DFT results

We ran transition-state theory on ωB97M-V//r2SCAN+rVV10 on the reaction SiH4(g) + Cl* → SiH3* + HCl(g) (exchange with a surface group; the two bonds swap partners) at a surface Si atom on Cl/Si(001)-(2×1) (surface supercell of 2.36 nm²) (remark: not checked against measurements; other bonds change too) and found that its log10 of the rate of crossing the barrier in s⁻¹ (from the gas at 1 Torr, per free site, 400 °C) is -11.3, its log10 of the rate of crossing the barrier in s⁻¹ (from the gas at 1 Torr, per free site, 600 °C) is -8.0, its log10 of the rate of crossing the barrier in s⁻¹ (from the gas at 1 Torr, per free site, 800 °C) is -5.8 and its log10 of the rate of crossing the barrier in s⁻¹ (from the gas at 1 Torr, per free site, 1000 °C) is -4.3.